Simulation summary

crystal, system, method, remark, Arrhenius activation energy of the surface reaction starting from the adsorbed state at 250 °C [eV], log10(k/s⁻¹) from the adsorbed state at 250 °C, log10 of the reverse rate constant in s⁻¹ at 250 °C, decadic logarithm of the reaction probability per incident molecule at 250 °C
amorphous SiO2 with 4.1 OH/nm², "reaction [CH3O3S]* + HfCp(NMe2)3 → NMe2* + [CH3O3S]Hf(C5H5)(NMe2)2 (HfCp(NMe2)3 = (cyclopentadienyl)tris(dimethylamido)hafnium) at a full inhibitor layer of methanesulfonic acid (bound by MeSO3H + OH* → CH3SO3* + H2O; 3.4 per nm²), cell footprint 1.45 nm², gas pressure set to 10 Pa", transition-state theory on HSE06-D3(BJ)//r²SCAN+rVV10, not checked against measurements; an unconfirmed saddle; one patch of a glass that a learned potential made; the slab has a lower form; with estimated vibrations, 1.53, -4.5, -6.8, -16.6